Calculated properties

[HISS] a stack of pseudomorphic Ge on Si0.25Ge0.75(001), interface 1 (remark: not checked against measurements): conduction band offset (CBM of Si0.25Ge0.75 less that of Ge) = -0.05 eV
[optB86b-vdW] single SnS2 sheet on a polar monolayer Ga2Se3 substrate of the α-In2Se3 structure type, 1×1 on 1×1 supercell, polar layer strained to match, polarization pointing away from SnS2, which sits on the sixfold-coordinated side (remark: not checked against measurements): conduction-band offset (CBO) of SnS2 with respect to the polar layer = -0.413 eV, conduction band minimum of SnS2 relative to the vacuum level below the polar layer = -4.113 eV
[HSE06] a stack of pseudomorphic Si0.5Ge0.5 on Si(001), interface 1 (remark: not checked against measurements): conduction band offset (CBM of Si less that of Si0.5Ge0.5) = -0.12 eV
[rev-vdW-DF2] monolayer MoS2 on a polar monolayer of α-In2Se3-type Ga2S3, 2×2 on √3×√3 cells, rotated by 30°, the polar layer strained to fit, the polar layer's dipole towards MoS2, which lies on its fourfold side (remark: not checked against measurements): conduction-band offset (CBO) of MoS2 with respect to the polar layer = -0.312 eV, conduction band minimum of MoS2 relative to the vacuum level below the polar layer = -5.690 eV